Calculated properties

Within BEEF-vdW on rev-vdW-DF2 geometries, an ordered monolayer of the phosphonic acid C7H9O3P (R-PO(OH)2 → RPO3H* + H*, R = benzyl, H* on a surface anion) on bare ($\bar{1}$11)-oriented monoclinic ZrO$_2$ surface (2.25 × 10¹⁴ molecules/cm², 1 per cell) (remark: this kind of calculation missed its lab check; such changes were mostly too negative; protons moved, so the layer isn't quite the equation's product) is found to have a change in work function on coating (the step in the vacuum level, with no band bending) of -0.58 eV. Within BEEF-vdW on rev-vdW-DF2 geometries, an ordered monolayer of the sulfonic acid C12H26O3S (R-SO3H → RSO3* + ½ H2, R = dodecyl) on bare Pt(111) (4.28 molecules per nm², 2 per cell) (remark: this kind of calculation missed its lab check; such changes were mostly too negative; includes a rearrangement of the surface) is found to have a change in work function on coating of -2.49 eV. An ordered monolayer of the phosphonic acid C10H6F17O3P (R-PO(OH)2 → RPO3H* + ½ H2, R = 1H,1H,2H,2H-perfluorodecyl) on clean Ir(111) single-crystal surface (3.14 × 10¹⁴ molecules/cm², 2 per cell) was studied in r2SCAN+rVV10 on rev-vdW-DF2 geometries (remark: this kind of calculation missed its lab check; such changes were mostly too negative), where its change in work function on coating equals -0.28 eV. An ordered monolayer of the amine C8H19N (R-NH2 → RNH2*, R = octyl) on bare tetragonal SrTiO3(001), TiO2-ended (4.95 × 10¹⁴ molecules/cm², 3 per cell) was studied in BEEF-vdW on rev-vdW-DF2 geometries (remark: this kind of calculation missed its lab check; such changes were mostly too negative), where its change in work function on coating (the step in the vacuum level, with no band bending) equals -2.87 eV. Within optB88-vdW on rev-vdW-DF2 geometries, an ordered monolayer of the phosphonic acid C2H7O3P (R-PO(OH)2 → RPO3H* + ½ H2, R = ethyl) on unfunctionalized NiAl(110) (4.33 × 10¹⁴ molecules/cm², 1 per cell) (remark: this kind of calculation missed its lab check; such changes were mostly too negative; noisy by about 0.05 eV) is found to have a change in work function on coating of -1.94 eV. Within rev-vdW-DF2, an ordered monolayer of the aminosilane C12H29NSi (O-H* + R-SiMe2(NMe2) → O-SiMe2R* + HNMe2, R = octyl) on Si(111), with one OH on each top Si atom (2.23 × 10¹⁴ molecules/cm², 2 per cell) (remark: this kind of calculation missed its lab check; such changes were mostly too negative) is found to have a change in work function on coating (the step in the vacuum level, with no band bending) of -0.08 eV. Within optB88-vdW on rev-vdW-DF2 geometries, an ordered monolayer of the carboxylic acid C5H10O2 (R-COOH → RCOO* + H*, R = butyl, H* on a surface anion) on unfunctionalized MgO(100) (3.79 × 10¹⁴ molecules/cm², 1 per cell) (remark: this kind of calculation missed its lab check; such changes were mostly too negative) is found to have a change in work function on coating (the step in the vacuum level, with no band bending) of 0.90 eV. Within optB88-vdW on rev-vdW-DF2 geometries, an ordered monolayer of C6H6O (R-OH → RO* + H*, R = phenyl, H* on a surface anion) on clean rutile TiO$_2$(110) slab (2.61 × 10¹⁴ molecules/cm², 1 per cell) (remark: this kind of calculation missed its lab check; sensitive to the slab's thickness; such changes were mostly too negative) is found to have a change in work function on coating (the step in the vacuum level, with no band bending) of -1.11 eV. Within BEEF-vdW on rev-vdW-DF2 geometries, an ordered monolayer of the thiol C12H10S (R-SH → RS* + ½ H2, R = biphenyl-4-yl) on clean Co(0001) single-crystal surface (3.81 × 10¹⁴ molecules/cm², 2 per cell) (remark: this kind of calculation missed its lab check; such changes were mostly too negative) is found to have a change in work function on coating of -1.27 eV. Within optB88-vdW on rev-vdW-DF2 geometries, an ordered monolayer of the carboxylic acid C7HF5O2 (R-COOH → RCOO* + ½ H2, R = pentafluorophenyl) on bare Cu(100) (3.94 molecules per nm², 2 per cell) (remark: this kind of calculation missed its lab check; such changes were mostly too negative; noisy by about 0.05 eV) is found to have a change in work function on coating of 0.64 eV. An ordered monolayer of the amine C12H27N (R-NH2 → RNH2*, R = dodecyl) on clean rutile GeO$_2$(110) slab (4.2 × 10¹⁴ molecules/cm², 3 per cell) was studied in optB88-vdW on rev-vdW-DF2 geometries (remark: this kind of calculation missed its lab check; sensitive to the slab's thickness; such changes were mostly too negative; not every molecule is bonded to the surface), where its change in work function on coating (the step in the vacuum level, with no band bending) equals -2.92 eV.